Calculated properties

Q: What does r2SCAN ΔSCF on r2SCAN+rVV10 geometries give for a surface Ru atom (bonded to 2 H and 9 Ru; 0.1 Å above the adsorbate-free surface's top heavy atom) beside intact adsorbed H2 on bare (0001)-oriented ruthenium surface (coverage = 0.99/nm2) (remark: partly dissociated, with a bond stretched by over 18%; at best metastable, as a reacted form is lower)?
A: The Ru 3d5/2 XPS peak position on a Fermi-referenced binding-energy scale calibrated with one measured line is 279.80 eV, the Ru 3d5/2 chemical shift referenced to the substrate's own Ru 3d5/2 line is -0.20 eV, the Ru 3d5/2 initial-state shift vs. the substrate line is -0.28 eV and the final-state contribution to the Ru 3d5/2 core-level shift relative to the substrate peak is 0.08 eV.